Computed values

1. Mg2Pd8Ag in C2/m: r²SCAN states at the Fermi level per eV per atom of its element (Pd 4d) 0.79, states at the Fermi level per eV per atom of its element (Ag 4d) 0.10
2. Nb2V3Ge in R-3m: r²SCAN states at the Fermi level per eV per atom of its element (Nb 4d) 0.68, states at the Fermi level per eV per atom of its element (V 3d) 1.05, states at the Fermi level per eV per atom of its element (Ge 4s) 0.060, states at the Fermi level per eV per atom of its element (Ge 4p) 0.12
3. Mn2SnTe4 in Pnma: r²SCAN+rVV10 states at the Fermi level per eV per atom of its element (Mn 3d) 0.033, states at the Fermi level per eV per atom of its element (Sn 5s) 0.057, states at the Fermi level per eV per atom of its element (Sn 5p) 0.005, states at the Fermi level per eV per atom of its element (Te 5s) 0.001, states at the Fermi level per eV per atom of its element (Te 5p) 0.066
4. ScTiPd2 in Fm-3m: r²SCAN states at the Fermi level per eV per atom of its element (Sc 3d) 0.71, states at the Fermi level per eV per atom of its element (Ti 3d) 1.93, states at the Fermi level per eV per atom of its element (Pd 4d) 0.26
5. Sr3Ga2Ge4 in C2/m: r²SCAN states at the Fermi level per eV per atom of its element (Sr 4d) 0.46, states at the Fermi level per eV per atom of its element (Ga 4s) 0.037, states at the Fermi level per eV per atom of its element (Ga 4p) 0.38, states at the Fermi level per eV per atom of its element (Ge 4s) 0.023, states at the Fermi level per eV per atom of its element (Ge 4p) 0.28
6. MnPd2Te2 in Ibam: r²SCAN states at the Fermi level per eV per atom of its element (Mn 3d) 0.27, states at the Fermi level per eV per atom of its element (Pd 4d) 0.29, states at the Fermi level per eV per atom of its element (Te 5s) 0.024, states at the Fermi level per eV per atom of its element (Te 5p) 0.39
7. Mo2CrSi in Ama2: r²SCAN states at the Fermi level per eV per atom of its element (Mo 4d) 0.47, states at the Fermi level per eV per atom of its element (Cr 3d) 0.74, states at the Fermi level per eV per atom of its element (Si 3p) 0.11
8. VAs in P-6m2: r²SCAN states at the Fermi level per eV per atom of its element (V 3d) 0.56, states at the Fermi level per eV per atom of its element (As 4s) 0.001, states at the Fermi level per eV per atom of its element (As 4p) 0.027